Calculated properties

Crystal & Space group & System & Functional & Remark & Result \\
\hline
TlTaS$_3$(100) & Pnma, No. 62 & outermost layer Tl (out of TlS), subsurface S, half a plane of S, Ta, TlS, S (out of TlS) and Ta, from the bulk band edges & r2SCAN & - & ionization potential (IP) 4.52 eV \\
wurtzite AlN & P63mc & Ga on Al's site next to Mg on Al's site & HSE06 & - & net spin moment at charge 0 1 Bohr magnetons; net spin moment at charge -1 0 Bohr magnetons \\
MgAl2SiN4 & I-42m & B on Si's site & r2SCAN with HSE06 band edges & further charges may be stable & E$_{ZPL}$ (electron capture, initial charge 0) 2.75 eV; structural relaxation energy after a defect of charge 0 captures an electron 0.87 eV; average phonon energy ⟨ħω⟩ for electron trapping at a defect of charge 0 87 meV; lower limit on the Huang–Rhys factor for electron capture by a center of charge 0 10.0; classical barrier height E$_b$ for radiationless electron capture at defect charge 0 1.01 eV; PL band maximum ħω_max for radiative capture of a CBM electron in charge state 0 1.88 eV \\
AuSc3O6 & P-1 & (1-10) surface, ending in half a plane of O over O & r2SCAN & - & outward relaxation of surface O atoms relative to the slab center -0.09 Å \\
ordered Cd$_{0.125}$Zn$_{0.875}$Se & F$\bar{4}$3m, No. 216 & $\mathrm{Se_{Zn}}$, Wyckoff position 24g (0.0, 0.25, 0.25) & r2SCAN with HSE06 band edges & further charges may be stable & full width at half maximum of the emission band at 300 K for electron capture at charge +1 0.36 eV \\
Sr$_3$Al$_2$Ge$_4$ & C2/m, No. 12 & neutral $\mathrm{Va_{Ge}}$, 4i site at (0.29, 0, 0.94), Ge-rich conditions & r2SCAN & - & formation energy before geometry optimization 1.88 eV; net magnetic moment change Δμ 0.0 Bohr magnetons \\
monoclinic HfO$_2$ & P2$_1$/c, No. 14 & $\mathrm{Ba_{Hf}}$–$\mathrm{N_{O}}$ complex & HSE06 & - & (+2/-1) level relative to the valence band maximum 1.99 eV; (+2/-1) level's depth below the conduction band minimum 3.70 eV; (-1/-3) level relative to the valence band maximum 3.14 eV; (-1/-3) level's depth below the conduction band minimum 2.54 eV \\
Zn4B6O13 & I-43m & Zn vacancy, in the growth that favours it most & r2SCAN with HSE06 band edges & - & formation energy ΔE$_f$ with the Fermi level at the center of the bandgap 2.32 eV \\
La4Si2O7S3 & I41/amd & Al on Si's site, in the growth that favours it most & r2SCAN with HSE06 band edges & further charges may be stable & formation energy ΔE$_f$ with the Fermi level at the center of the bandgap -0.59 eV \\
ordered Mg$_{0.25}$Zn$_{0.75}$S & P$\bar{4}$3m, No. 215 & $\mathrm{Va_{S}}$ & r2SCAN with HSE06 band edges & - & full width at half maximum of the emission band at 300 K for electron capture at charge +1 0.60 eV \\
scheelite LuNbO$_4$ & I4$_1$/a, No. 88 & $\mathrm{Zr_{Lu}}$, Δμ at the growth limit of lowest defect ΔH$_f$ & r2SCAN with HSE06 band edges & further charges may be stable & E$_f$(q = +1, E$_F$ = E$_{VBM}$) -3.85 eV; E$_f$(q = 0, E$_F$ = E$_{VBM}$) 0.53 eV \\
FeGe$_2$(111) & Fm$\bar{3}$m, No. 225 & outermost layer Ge, subsurface Fe & r2SCAN & - & outward relaxation of surface Ge atoms relative to the slab center -0.04 Å \\
Nb$_2$NiAl$_3$(10$\bar{1}$1) & P6$_3$/mmc, No. 194 & outermost layer half a plane of Nb, subsurface 2 Al & r2SCAN & - & work function 4.29 eV \\
rock-salt MgO & - & diffusion of the $\mathrm{Li_{Mg}}$-$\mathrm{Va_{Mg}}$ complex, -3 charge state & HSE06 & The guest and the vacancy have formal charges of one sign, so they may repel, and be kept together only by the definition; this method missed its lab check & 3D migration barrier 1.38 eV \\
YZnAsO & P4/nmm & (101) surface, ending in Y over ZnO, from the bulk band edges & r2SCAN & - & electron affinity (EA) 1.54 eV \\
zinc-blende GaAs & F-43m & Zn on Ga's site next to a vacancy of Ga & HSE06 & the host may rearrange around Zn_Ga–v_Ga(-1); Zn_Ga–v_Ga can rearrange into a lower defect; v_Ga can rearrange into a lower defect & binding energy of the complex ($\mathrm{Zn_{Ga}}^{-1}$ + $\mathrm{Va_{Ga}}^{0}$ -> ($\mathrm{Zn_{Ga}}$–$\mathrm{Va_{Ga}}$)$^{-1}$, positive means attraction) 0.13 eV \\
Sr$_4$PtZr$_3$O$_{12}$ & P$\bar{1}$, No. 2 & - & r2SCAN & - & theoretical smallest valence-to-conduction band separation at the same k-point 2.25 eV; theoretical electronic band gap E$_g$ with SOC included 2.05 eV \\
Mg$_2$Ge$_3$O$_8$ & C2/m, No. 12 & $\mathrm{Va_{O}}$, 8j site at (0.11, 0.23, 0.87), most favorable growth conditions for the defect & r2SCAN with HSE06 band edges & further charges may be stable & E$_f$(q = +2, E$_F$ = E$_{VBM}$) -3.83 eV; E$_f$(q = +1, E$_F$ = E$_{VBM}$) -0.51 eV; E$_f$(q = 0, E$_F$ = E$_{VBM}$) 2.68 eV; E$_f$(q = -1, E$_F$ = E$_{VBM}$) 7.98 eV; E$_f$(q = -2, E$_F$ = E$_{VBM}$) 13.33 eV \\
(Bi$_{0.1}$As$_{0.9}$)$_2$Te$_3$ & R$\bar{3}$m, No. 166 & random mixed crystal & r2SCAN+rVV10 & - & volume per atom 29.6 A^3/atom \\
BaSrIrSi & R3m, No. 160 & - & r2SCAN+rVV10 & - & energy of exfoliation 46.1 meV/Å²; E$_{exfol}$/atom 174 meV atom⁻¹; single-layer electronic density of states at the Fermi energy 0.84 per eV per atom; vacuum level difference between the two sides of the monolayer 0.06 eV; monolayer total magnetic moment 0.38 μB per formula unit \\
Cd$_3$BeSe$_4$ & P$\bar{4}$3m, No. 215 & $\mathrm{Se_{Cd}}$ & DD-RSH-CAM & - & (+2/+1) level relative to the valence band maximum 0.41 eV; (+2/+1) level's depth below the conduction band minimum 2.19 eV; (+1/0) level relative to the valence band maximum 0.81 eV; (+1/0) level's depth below the conduction band minimum 1.79 eV; (0/-2) level relative to the valence band maximum 2.09 eV; (0/-2) level's depth below the conduction band minimum 0.51 eV \\
BaSnF₆ & R-3 & vacancy on the F sublattice (V_F) & HSE06 & - & (+1/0) level relative to the valence band maximum 5.44 eV; (+1/0) level's depth below the conduction band minimum 2.41 eV; (0/-1) level relative to the valence band maximum 5.69 eV; (0/-1) level's depth below the conduction band minimum 2.16 eV \\
Mg$_2$Cu(011) & Fddd, No. 70 & outermost layer Mg, subsurface Cu & r2SCAN & - & half the trace of the surface stress tensor (tensile positive) 1.0 N/m \\
ThSi2-type YSi$_2$ & I4$_1$/amd, No. 141 & isolated Al impurity & r2SCAN & it replaces Si & solution energy at the solubility limit -0.11 eV; ΔV on adding the solute 3.4 Å³ per solute atom; maximum binding energy between the solute and a neighbouring vacancy -0.01 eV \\
La$_4$N$_2$Se$_3$ & C2/c, No. 15 & $\mathrm{Va_{Se}}$, 4e Wyckoff site, (x, y, z) = (0, 0.4, 0.25) & DD-RSH-CAM & further charges may be stable & (+2/+1) level relative to the valence band maximum 1.88 eV; (+2/+1) level's depth below the conduction band minimum 0.72 eV; (+1/0) level relative to the valence band maximum 2.57 eV; (+1/0) level's depth below the conduction band minimum 0.03 eV \\
Mn$_2$NbAl(100) & Fm$\bar{3}$m, No. 225 & outermost layer NbAl, subsurface 2 Mn & r2SCAN & - & work function 3.80 eV \\
diamond cubic Si & Fd-3m & As on Si's site next to interstitial F & HSE06 & - & (+2/0) level relative to the valence band maximum 0.26 eV; (+2/0) level's depth below the conduction band minimum 0.89 eV \\
hexagonal BaTiO3 & P63/mmc & (10-12) surface, ending in 2 O over half a plane of Ba4O4, Ti and O & r2SCAN & - & E − E$_{VBM}$ of occupied surface states 0.21 eV; half the trace of the surface stress tensor (tensile positive) -0.3 N/m \\
MgS & R3m & P on S's site, site 3a at 0 0 0.31 & r2SCAN with HSE06 band edges & - & full width at half maximum of the emission band at 300 K for electron capture at charge 0 0.46 eV \\
Sc$_2$CuAu$_3$(100) & P4mm, No. 99 & outermost layer half a plane of ScAu$_2$, subsurface ScCuAu & r2SCAN & - & surface energy 1.68 J/m² \\
chalcopyrite AgAlSe$_2$(102) & - & outermost layer Se, subsurface Ag$_2$Al$_2$Se$_2$ & r2SCAN & - & outward relaxation of surface Se atoms relative to the slab center 0.41 Å \\
Ag$_2$ZnIn$_2$S$_5$ & Cm, No. 8 & $\mathrm{Ag_{Zn}}$, Δμ at the growth limit of lowest defect ΔH$_f$ & r2SCAN with HSE06 band edges & - & E$_f$(q = 0, E$_F$ = E$_{VBM}$) 0.55 eV; E$_f$(q = -1, E$_F$ = E$_{VBM}$) 0.75 eV \\